Calculated properties

[SevenNet-0 (machine-learned potential)] AuScO3 (gold scandium oxide) [C2/c]: average volume per atom = 13 A^3/atom